RPBE at r2SCAN's lattice run on monoclinic HfO2 [P21/c], N on O's site, charge +4, at a 3-fold site of O, C1 symmetry finished: average distance between the defect N atom and 2 neighboring O atoms = 1.374 Å
DFT (r2SCAN) run on rhombohedral AlLaO3 [R-3c, rhombohedral], (Mg_Al + N_O) complex, charge state +3, C1 symmetry (remark: the defect has a further local mode, which wasn't calculated) finished: average distance between the defect N atom and 2 neighboring O atoms = 1.356 Å, total spin moment m_spin = 1 Bohr magnetons
PBEsol at r2SCAN's lattice run on ZnGaInO4 [P2/m, monoclinic], N_i, Ga and Zn arranged in rows, defect of C1 symmetry in the +3 charge state (remark: further local modes may be missing) finished: average distance between the defect N atom and 2 neighboring O atoms = 1.270 Å